DFT results

slab model of the orthorhombic Pca21 ZrO2 (110) surface (free-standing, 8 cation layers), polarization axis c, +1.5% applied biaxial strain, adsorbate-free / r2SCAN+rVV10 (remark: not checked against measurements) / in-plane stress along the cell's 5.16 Å edge (of the equally strained bulk crystal, positive if tensile) 6.09 GPa / in-plane stress perpendicular to the cell's 5.16 Å edge (of the equally strained bulk crystal, positive if tensile) 5.66 GPa / in-plane shear stress magnitude along the cell's 5.16 Å edge (of the equally strained bulk crystal) 0.03 GPa / surface stress along the cell's 5.16 Å edge (positive if tensile) -2.34 N/m / surface stress perpendicular to the cell's 5.16 Å edge (positive if tensile) 0.66 N/m / magnitude of the shear surface stress along the cell's 5.16 Å edge 0.01 N/m